β-Si3N4(0001) surface with 6.0 OH/nm² and 6.0 NH/nm², recoil ejection of H from the surface, kick along the outward normal to the H atom, which has 1 H-N bond to the surface and lies 0.69 Å below the highest atom, 1.50 nm² cell at 0 K, one trajectory after a recoil of 5.403 eV | r²SCAN molecular dynamics | maximum restoring force on the H atom 4.76 eV/Å | vertical rise Δz of H at maximum force 0.62 Å | θ_exit (from the surface normal, as the H comes clear) 38 degrees | kinetic energy of the outgoing hydrogen atom transverse to the surface normal as it comes free 0.15 eV | kinetic energy of the substrate when H clears the surface 0.20 eV | largest slab-atom displacement at the moment the ejected H comes clear 0.20 Å